First-principles data

* SiH$_2$Cl$_2$ adsorbed on the Si-terminated TiSi(210) surface (b < c < a): detailed balance with unit sticking on r2SCAN+rVV10//rev-vdW-DF2 (remark: the same calculation in rev-vdW-DF2 missed its lab check on binding energies) base-10 logarithm of the desorption rate constant in s⁻¹ at 200 °C 1.7, base-10 logarithm of the desorption rate constant in s⁻¹ at 300 °C 4.3, base-10 logarithm of the desorption rate constant in s⁻¹ at 400 °C 6.1
* rock salt Zn0.67Mg0.33O with Ge on 2.08% of the cation sites and compensating vacancies on 2.08% of the cation sites, stress-free, one quasi-random Zn30Mg16GeO48 cell: HSE06 on r2SCAN+rVV10 geometries (remark: not checked against measurements) valence band offset relative to the wurtzite phase (anion-aligned) 0.04 eV, ΔE$_c$ relative to wurtzite (anion-aligned) 0.62 eV
* isolated system of one neutral helium atom and one neutral gallium atom, lowest electronic state found, the interaction energy over the bare nuclei's repulsion: scalar-relativistic r2SCAN (remark: not checked against measurements) V(r)/[Z₁Z₂e²/(4πε₀r)] at a separation of 0.3 Å 0.176, V(r)/[Z₁Z₂e²/(4πε₀r)] at a separation of 0.35 Å 0.140, V(r)/[Z₁Z₂e²/(4πε₀r)] at a separation of 0.4 Å 0.114, V(r)/[Z₁Z₂e²/(4πε₀r)] at a separation of 0.45 Å 0.0946, V(r)/[Z₁Z₂e²/(4πε₀r)] at a separation of 0.5 Å 0.0797, V(r)/[Z₁Z₂e²/(4πε₀r)] at a separation of 0.6 Å 0.0574
* P21/c HfO$_2$, stress-free: PBEsol (remark: not checked against measurements) direction-averaged optical permittivity 4.95
* gas-phase dissociative electron attachment e⁻ + Mo(Me-amd)2 → Mo(Me-amd) + Me-amd⁻, Me-amd: N,N'-dimethylacetamidinato: r2SCAN-D4//ωB97X-D3(BJ) (remark: not checked against measurements) thermodynamic threshold energy at 0 K 2.96 eV
* anatase polymorph of TiO$_2$ with 4 In and 4 Sb incorporated substitutionally at Ti sites for every 8 formula units, lowest arrangement found, stress-free, space group I-4m2: r2SCAN+rVV10 (remark: not checked against measurements) effective CN of In atoms 5.6, Δr$_{max}$(In) from the ideal site 0.00 Å, Δr$_{max}$(O) from the ideal site 0.24 Å
* amorphous In-Ga-Zn oxide (In:Ga:Zn = 1:1:4), O atom (bonded to 2 In and 1 Zn; 3.99 Å from the defect) at an O vacancy (charge +2; the missing O was bonded to 1 In and 3 Zn; nearest metals In at 2.0 Å, Zn at 2.4 Å, Zn at 2.4 Å, Zn at 2.5 Å and Zn at 3.1 Å): r2SCAN (remark: not checked against measurements; a learned potential made the glass; without the cell's charged background, about 0.2 eV higher per unit of positive charge; with the core hole its sign may differ) initial-state O 1s core-level binding energy shift relative to the O average in the defect-free film -0.20 eV, O 1s binding energy shift without final-state effects, relative to the same atom in the absence of the defect -0.04 eV
* Sb_Si at the Σ11 (113)[1-10] symmetric tilt grain boundary in CaF2-type NiSi$_2$, one solute atom per 0.72 nm²: RPBE (remark: not checked against measurements) solute-induced change in the work of separation per solute atom in the Rice-Wang model, lowest-energy site on either fracture surface (negative = embrittling) -0.87 eV
* hexagonal tantalum disilicide [P6$_2$22], interstitial lithium (Li$_{i}$) diffusion: optB86b-vdW on r2SCAN geometries (remark: not checked against measurements) migration energy along [100] 1.26 eV, migration energy for three-dimensional diffusion 1.55 eV, dissolution energy of Li at the rate-limiting saddle point (reference: bulk lithium) 3.85 eV
* α-alumina [R-3c], complex formed by a substitutional carbon impurity at the aluminum site and a substitutional nitrogen impurity at the oxygen site (C$_{Al}$–N$_{O}$), charge +1, spin 1/2, about C1 symmetry, nucleus: O with 4 Al at 1.84 to 2.03 Å, 2.79 Å from the atom with the most spin: HSE06 (remark: this charge is never the stable one) p-projected spin magnetization within the atom's PAW sphere 0.018 electrons
* SiO$_2$ (amorphous, Si-CH$_3$ surface density 4.1/nm²), HfCl4 adsorbed, 1.45 nm² cell: r2SCAN+rVV10 (remark: one patch of a glass that a learned potential made; the slab may have a lower form) change in the surface-normal dipole moment per cell on adsorption, positive if its positive end is on the vacuum side -0.88 e Å, ZPE correction to the adsorption energy 0.01 eV, entropy change on adsorption (harmonic approximation, 250 °C, 1 bar) -170 J/(mol K)
* gas-phase reaction In(NiPr2)3 → In(NiPr2)2 + NiPr2: a collision-limit estimate on ωB97M-V//PBE0-D3(BJ) (remark: not checked against measurements) log10(k∞,max/s⁻¹) at 200 °C -4.5, log10(k∞,max/s⁻¹) at 300 °C 0.0, log10(k∞,max/s⁻¹) at 400 °C 3.1
* substrate-free 1L 2H-MoTe$_2$ with one Li adatom: HSE06 (remark: the defect holds the carrier little better than the perfect sheet does; such values missed their lab check) (0/-) defect level above the top of the valence band 1.62 eV, (0/-) defect level below the bottom of the conduction band -0.05 eV, charge-state transition energy E(0/-1) on the absolute vacuum scale -3.60 eV
* cubic yttrium oxide, complex formed by a substitutional hafnium impurity at the yttrium site and a substitutional nitrogen impurity at the oxygen site (Hf$_{Y}$–N$_{O}$), charge +1, C1 symmetry, local vibrational mode: the only one, mainly a stretch of Hf-N: r2SCAN (remark: may lie within the host's longitudinal optical band) displacement angle θ relative to ⟨111⟩ (defect N) 19 deg
* imidazole adsorbed on Ru(0001), with a quarter layer of O in hcp hollows (2×2), coverage 0.99 per nm², intact: r2SCAN+rVV10 shortest interfacial N-Ru bond, adsorbate N to substrate Ru 2.17 Å, largest Δd(C-N) on adsorption -0.016 Å
* Os2Al3 [I4/mmm], randomly placed Os vacancies, 6.0 per 100 lattice sites, or 15% of the Os sites: PBEsol minimum Os–Os nearest-neighbor distance 2.76 Å, d$_{min}$(Os–Al) 2.43 Å, minimum Al–Al nearest-neighbor distance 2.52 Å
* isolated system of one neutral ruthenium atom and one neutral gold atom, lowest electronic state found, relative to the separate atoms: scalar-relativistic CCSD(T) (remark: not checked against measurements) V(r = 0.4 Å) 7866.7 eV, V(r = 1 Å) 262.9 eV, V(r = 1.1 Å) 163.9 eV, V(r = 1.2 Å) 104.0 eV, V(r = 1.3 Å) 66.86 eV, V(r = 1.4 Å) 42.76 eV
* clean Si(001)-2×1, with its top two layers of Ge, neutral Sb atom on Si's site, 2.36 nm² cell: HSE06-D3(BJ)//r2SCAN+rVV10 (remark: r2SCAN+rVV10 missed its lab check; its electronic state is in doubt; may include the trapping of the dopant's carrier) E(layer 3, between dimer rows) − E(layer 9) -0.45 eV, segregation energy from layer 9 to layer 4 (between dimer rows), negative if favorable -0.38 eV, ΔE$_{seg}$ (L9 → L4, sub-dimer-row site), <0 favourable -0.19 eV, segregation energy from layer 9 to layer 6, negative if favorable -0.20 eV
* aluminum antimonide, substitutional phosphorus impurity at the aluminum site (P$_{Al}$), neutral: r2SCAN on-site force constant of P along the softest direction 6.3 eV/Å², on-site force constant of P along the intermediate principal axis 6.4 eV/Å², on-site force constant of P along the stiffest direction 6.4 eV/Å²
* Ru(0001) surface covered by disordered RuO$_2$ with 3.8 OH/nm² (Ru native-oxide model), MoCl5 adsorbed on a full inhibitor layer of acetic acid (bound by AcOH + OH* → C2H3O2* + H2O; 3.8 per nm²), less one molecule per cell,, 1.57 nm² cell: transition-state theory on r2SCAN+rVV10 (remark: not checked against measurements; one patch of a glass that a learned potential made; the reference layer relaxed to a lower form; with estimated vibrations) k$_B$ T² d ln k$_{des}$/dT for molecular desorption at 400 °C 1.93 eV, log10(A$_{des}$ / s⁻¹) for molecular desorption at 400 °C 19.0, log10 of the rate constant for non-dissociative desorption in s⁻¹ at 250 °C 0.4, log10 of the rate constant for non-dissociative desorption in s⁻¹ at 400 °C 4.6, log10 of the rate constant for non-dissociative desorption in s⁻¹ at 550 °C 7.2
* the gas-phase dissociative ionization e⁻ + BiI → Bi⁺ + I + 2 e⁻: PBE0-D3(BJ)//ωB97X-D3(BJ) (remark: not checked against measurements; an atom's spin-orbit lowering may be too small) thermodynamic threshold energy at 0 K 9.59 eV
* AlH2Cp adsorbed on Al-terminated Al3Ti(110): detailed balance with unit sticking on r2SCAN+rVV10//rev-vdW-DF2 (remark: the same calculation in rev-vdW-DF2 missed its lab check on binding energies) base-10 logarithm of the desorption rate constant in s⁻¹ at 200 °C -7.4, base-10 logarithm of the desorption rate constant in s⁻¹ at 300 °C -3.0, base-10 logarithm of the desorption rate constant in s⁻¹ at 400 °C 0.1
* bare Rh(111), O atom (bonded to H and O, and to Rh of the surface) of intact adsorbed H2O2, coverage 1.01 per nm²: r2SCAN ΔSCF on r2SCAN+rVV10 geometries (remark: not checked against measurements; at best metastable, as a reacted form is lower) O 1s binding energy shift vs. O bound to H and O in gaseous H$_2$O$_2$, after adding the work function of the adsorbate-free surface -2.64 eV, initial-state part of the O 1s shift (relative to O bonded to H and O in gaseous H2O2, after adding the adsorbate-free surface's work function) 1.85 eV, final-state (screening) part of the O 1s shift (relative to O bonded to H and O in gaseous H2O2, after adding the adsorbate-free surface's work function) -4.49 eV
* tetragonal copper dialuminide [I4/mcm], substitutional silicon impurity at the copper site (Si$_{Cu}$): RPBE on r2SCAN geometries (remark: not checked against measurements) heat of solution of silicon (references: bulk Si and bulk Cu) 0.72 eV